otherwise H-covered 4H-SiC(0001) with bilayer steps, reaction SiH4(g) → SiH3* + H* (dissociative adsorption; SiH3 goes to the C atom and H to the Si atom) at an atom of a step's edge and a top atom bonded to it (bare C and bare Si), 2.62 nm² cell / r2SCAN+rVV10 / transition-state interatomic distance of the Si–C bond made in the reaction 2.69 Å / transition-state interatomic distance of the H–Si bond made in the reaction 1.70 Å / transition-state interatomic distance of the Si–H bond broken in the reaction 1.63 Å / lower bound on the imaginary frequency of the transition state 146 cm^-1